| Compound | Symmetry | Method | E_form [eV per atom] |
|---|---|---|---|
| GaB3P4 | Cm, monoclinic | PET-OMAD-S (machine-learned potential) | -0.23 |